Crystal  Space group  System  Method  Remark  Result
α-Al2O3  R-3c  W_Al center, 1×10^20 uncharged defects per cm³, each with 3 unpaired electrons  r2SCAN + T-matrix and Boltzmann transport  this method missed its lab check; leaves out scattering by the defect's spin or reorientation  average defect scattering rate of 2 THz phonons from mass contrast alone 4.2 ns⁻¹; average defect scattering rate of 3 THz phonons from mass contrast alone 66 ns⁻¹; average defect scattering rate of 4 THz phonons from mass contrast alone 570 ns⁻¹; average defect scattering rate of 6 THz phonons from mass contrast alone 87 ns⁻¹; average defect scattering rate of 8 THz phonons from mass contrast alone 70 ns⁻¹; average defect scattering rate of 12 THz phonons from mass contrast alone 43 ns⁻¹
zinc-blende SiGe  F-43m  interstitial Si, an ordered alloy, net spin 1 μB at charge +1 and 0 μB at charge 0  r²SCAN  one charge is never the lowest (negative U); one vibration describes it poorly; one charge would lose its carrier to a band; such values missed their lab check  effective phonon energy ħΩ in charge state +1, along the +1/0 configuration coordinate 10 meV; dimensionless Huang–Rhys coupling constant S for the defect relaxing in charge state 0 from its charge +1 geometry 27; effective phonon energy ħΩ in charge state 0, along the +1/0 configuration coordinate 15 meV; full width at half maximum of the emission band at 0 K for electron capture at charge +1 0.12 eV
neutral hydrolysis of the Si–H bond of SiGe in aqueous media (cluster model: Si(GeH3)(OH)2–H)  -  in pure water, 3 extra waters treated explicitly, associative pathway other than the most favorable one found  r2SCAN-D4/SMD//B3LYP-D4  this method missed its lab check  Gibbs free energy barrier at 25 °C (largest rise from the reactants or any preceding minimum) 79.5 kJ/mol
amorphous In-Ga-Zn oxide (In:Ga:Zn = 3:1:1)  -  O atom (bonded to 1 In and 2 Ga; 3.69 Å from the defect) at interstitial H (charge +1; as a hydroxyl; nearest metals Zn at 2.4 Å, In at 2.6 Å, Ga at 2.7 Å, In at 3.1 Å and In at 3.1 Å)  LAK on r2SCAN geometries  such values missed their lab check; a learned potential made the glass  ¹⁷O quadrupole coupling C_Q (eQV_zz/h) 4.73 MHz
β-Si3N4(0001) surface terminated with 6.0 NH2 and 6.0 NH per nm²  -  band of the Si-N stretch of NH2 bonded to Si (mixed with the motion of the slab's own bonds; 2 modes per cell) at the reacting site before the step N-H* + SiMe2(NMe2)2 → N-SiMe(NMe2)2* + CH4, lateral cell size 1.5 nm²  GGA-PBEsol  -  avg. bond length (stretching bonds) 1.732 angstrom
CH3C(CH2)CH3 on tetragonal MoSi2(112) with Si termination  -  -  detailed balance with unit sticking on rev-vdW-DF2  this method missed its lab check on binding energies  log10(kd/s⁻¹) for desorption at 200 °C 6.0; log10(kd/s⁻¹) for desorption at 300 °C 8.1; log10(kd/s⁻¹) for desorption at 400 °C 9.5
the gas-phase dissociative ionization e⁻ + NbOF → NbO + F⁺ + 2 e⁻  -  -  B2GP-PLYP-D3(BJ)//ωB97X-D3(BJ)  not checked against measurements  Eth (thermochemical, 0 K) 23.16 eV
w-AlN  -  Au_i center  r2SCAN with HSE06 band edges  a lower state may be missing; a charge may not be stable; such peaks were too low in GaN  free-to-bound emission peak (radiative hole capture, initial q = 0) 3.05 eV